| formula | system | functional | remark | result |
|---|---|---|---|---|
| amorphous HfO2 with 6.7 OH/nm² | diethylzinc adsorbed on a full inhibitor layer of aniline (bound by aniline + OH* → C6H6N* + H2O; 4.2 per nm²), less one molecule per cell,, 1.19 nm² supercell, gas pressure 10 Pa | transition-state theory on optB88-vdW//r2SCAN+rVV10 | not checked against measurements; one patch of a glass that a learned potential made; with estimated vibrations | log10 of the equilibrium fractional coverage by the intact molecule at 250 °C, ignoring reactions -5.9 |
| clean (110) facet of W | Mo(CO)6 adsorbed on a full inhibitor layer of 1-octanethiol (bound by OctSH → C8H17S* + ½ H2; 6.1 per nm²), less one molecule per cell,, cell footprint 1.48 nm² | r2SCAN+rVV10 | - | closest approach of the molecule's O to any inhibitor H atom 2.63 Å; z-position of the precursor Mo relative to the top heavy atom of the undisturbed layer 2.5 Å; net Bader charge of the adsorbed molecule -0.07 e |
| bare TiN(100) surface | reaction [C6H6N]* + GaMe3 → Me* + [C6H6N]GaMe2 (GaMe3 = trimethylgallium) at a full inhibitor layer of aniline (bound by aniline → C6H6N* + ½ H2; 4.5 per nm²), less one molecule per cell,, 1.78 nm² supercell, gas pressure 10 Pa | transition-state theory on optB88-vdW//r2SCAN+rVV10 | not checked against measurements; with estimated vibrations | log10(net TOF / s⁻¹) at 150 °C, without competing reactions -12.0; log10(net TOF / s⁻¹) at 250 °C, without competing reactions -8.7; log10(net TOF / s⁻¹) at 350 °C, without competing reactions -6.4 |
| amorphous SiO2 with 4.1 OH/nm² | H2O adsorbed on a full inhibitor layer of (dimethylamino)dimethyl(octyl)silane (bound by SiMe2(nOct)(NMe2) + H* → SiC10H23* + C2H7N; 2.8 per nm²), 1.45 nm² supercell, gas pressure 10 Pa | transition-state theory on ωB97M-V//r2SCAN+rVV10 | r2SCAN+rVV10 missed its lab check on layers' densities and losses; one patch of a glass that a learned potential made; the reference surface relaxed to a lower form; the slab has a lower form | log10 of the equilibrium fractional coverage by the intact molecule at 250 °C, ignoring reactions -7.5 |
| Ru(0001), with a full layer of H in fcc hollows | reaction Hf(NMe2)4 → Hf(NMe2)3* + NMe2* (Hf(NMe2)4 = tetrakis(dimethylamido)hafnium), 1.01 nm² cell, gas at 10 Pa | transition-state theory on rev-vdW-DF2//r2SCAN+rVV10 | this method missed its lab check on sticking probabilities; a structure isn't fully relaxed; another reaction may be faster; crowded by its periodic images; from a constrained structure, not a true saddle; the product can fall back, so it assumes a further step that takes 1 s; with estimated vibrations | log10(net TOF / s⁻¹) at 150 °C, without competing reactions -14.6; log10(net TOF / s⁻¹) at 250 °C, without competing reactions -15.1; log10(net TOF / s⁻¹) at 350 °C, without competing reactions -15.3; log10(net TOF / s⁻¹) at 450 °C, without competing reactions -15.5 |
| bare Cu(111) | bis(ethylcyclopentadienyl)ruthenium adsorbed on a full inhibitor layer of 1,2,4-triazole (bound by triazole → C2H2N3* + ½ H2; 5.4 per nm²), less one molecule per cell,, 1.48 nm² cell | r2SCAN+rVV10 | - | closest approach of the molecule's H to any inhibitor N atom 2.40 Å; z-position of the precursor Ru relative to the top heavy atom of the undisturbed layer 3.6 Å; net Bader charge of the adsorbed molecule 0.23 e |